Calculated properties

monoclinic BaCaAg [P2<sub>1</sub>/c, monoclinic] | r²SCAN | minimum Ag–Ag interatomic distance 3.11 Å | nearest-neighbour bond length d(Ca–Ag) 3.15 Å | nearest-neighbour bond length d(Ba–Ag) 3.39 Å
orthorhombic FeRuP [Pnma, orthorhombic] | r²SCAN | nearest-neighbour bond length d(Fe–P) 2.20 Å | nearest-neighbour bond length d(Ru–P) 2.32 Å